At the BLYP level, SbNb2AsO10 in Pm shows an average DOS within approximately ±0.4 eV of the Fermi level of 0.084 states/eV per atom.
According to PBE, MgMnSe2 in Cm has a V/N of 26 Å3/atom.
At the BLYP level, In2Al2PAs3 in R3m (-0.8% biaxial strain in the (11-20) plane) shows an average DOS within approximately ±0.2 eV of the Fermi level of 0.453 states/eV per atom.
At the PBEsol level, Sn2Si5Ge7 in Imm2 (Imm2 order with 29% unlike pairs) (remark: without LO-TO splitting) shows a maximum zone-center phonon frequency (no LO-TO splitting) of 389 cm⁻¹.